First-principles data

formula & space group & system & functional & remark & result \\
\hline
Ti-Co-Al compound TiCoAl & #107 & - & MACE-MPA-0 (machine-learned potential) & - & B$_0$ 135 GPa \\
CsRbLi$_2$Zn$_2$S$_4$ & #5 & - & r2SCAN+SOC & - & conduction-band effective mass 0.31 mₑ \\
L12 TaRh$_3$ & - & +2.4% strain along [001], no Poisson relaxation & PBEsol & without LO-TO splitting & highest phonon wavenumber at q = 0 (without LO–TO splitting) 218 cm⁻¹ \\
Mg2CdZnO4 & Amm2 & - & r2SCAN+rVV10 & - & harmonic mean of the directional hole effective masses 1.012 mₑ \\
SrPbSn$_2$O$_6$ (strontium lead tin oxide) & #44 & - & HSE06 & - & calculated minimum vertical band gap 3.754 eV \\
Mg-Sc-Au compound MgScAu$_2$ & #194 & - & HSE06 & - & calculated band gap 0.00 eV \\
AgIrS2 & R3m & - & HISS & - & calculated band gap 1.97 eV \\
PbGeO$_4$ & #30 & - & r²SCAN & - & crystal density 8.335 g/cm^3; avg. NN distance r$_{NN}$ 1.880 Å; a 5.058 Å; lattice constant b 4.757 Å; c 5.694 Å; mean distance d$_{avg}$ of the 6 nearest atoms from the Pb site 2.156 Å \\
ZrTi$_2$TaN$_4$ (zirconium titanium tantalum nitride) & #160 & - & PBEsol & - & mean atomic volume 10.2 A^3/atom \\
wurtzite SiGe & P63mc & at 6 GPa & LDA & - & mean atomic volume 19.7 A^3/atom \\
Na$_8$Se$_3$S & #221 & - & evGW0@r2SCAN & - & calculated band gap 4.13 eV \\
MgGe$_2$ (magnesium germanide) & #166 & - & r²SCAN & - & crystal density 4.548 g/cm^3; avg. NN distance r$_{NN}$ 2.648 Å; a 3.916 Å; c 13.99 Å; mean distance d$_{avg}$ of the 3 nearest atoms from the Ge site 2.542 Å \\